Calculated properties

trigonal Ti2NbO6 [P-31m] by r2SCAN => density 4.93 g/cm³, energy above competing phases 52 meV/atom, cohesive energy 6.75 eV/atom, states at Fermi level 0.53 per eV per atom